Compound	Space group	Functional	Result
MgRu2O6	P321	DFT-r2SCAN	shear modulus 123 GPa; Young's modulus 310 GPa; Poisson ratio 0.26; density 5.87 g/cm³; hydrostatic bulk modulus 218 GPa; universal anisotropy index 0.58
Pb2CuO2BrCl	Cm	r2SCAN+rVV10 shifted to the HSE06 gap	theoretical onset above band gap 0.16 eV; onset of direct absorption at 10 per μm 2.36 eV; direct absorption at 589 nm 0.00 per μm; efficiency of an ideal solar cell 0.5 μm thick by direct absorption 15.6 %